Simulation summary

compound	functional	nearest-neighbour Cl_ads–Rh_surf distance [Å]	Cl-Si bond length of the adsorbed species [Å]	Si-H bond length of the adsorbed species [Å]
SiH2Cl2/Rh(211)	rev-vdW-DF2	2.52	2.09	1.49